Calculated properties

Compound & Space group & Functional & Surface energy [J/m^2] \\
\hline
orthorhombic Ca$_{2}$OBr$_{2}$ (110) & Ibam & r2SCAN & 0.34 \\